Simulation summary

When the band of the bend of OH bonded to Si (mixed with the Si-O stretch of OH bonded to Si; motion of the slab's own bonds; the 3rd highest in wavenumber of 3 such; one mode per cell) at the reacting site after the step Ta-O-H* + HfCl4 → Ta-O-HfCl3* + HCl (earlier: TaCl5 binds at O-H and loses Cl as HCl, then H2O replaces the grafted group's Cl with OH, releasing HCl (four times)) on SiO<sub>2</sub>(101) (α-cristobalite, 4.9 single silanols/nm²) (A<sub>cell</sub> = 1.6 nm²) is calculated with rev-vdW-DF2 (remark: such values missed their lab check in r2SCAN+rVV10; the product may have lower forms), the harmonic frequency ω is 852 1/cm.